orthorhombic Rb2Te3 [Pnma, orthorhombic], F_Te, growth environment most conducive to this defect, lattice site 4c (0.24, 0.25, 0.78) / r²SCAN+rVV10 with HSE06 band edges / E_form at the VBM (q = +1) 0.97 eV / E_form at the VBM (q = 0) 1.33 eV / E_form at the VBM (q = -1) 1.99 eV
orthorhombic Ca3Au2Bi2 [Cmmm, orthorhombic], (100)-oriented surface, terminated by Ca3Au2Bi2 over Ca3Au2Bi2 / r²SCAN+rVV10 / direction-averaged surface stress (tensile positive) 0.3 N/m